Q: What does r²SCAN give for Mo2AlC MAX phase [P63/mmc]?
A: The electronic density of states near the Fermi level (within about 0.2 eV) is 0.461 states/eV per atom.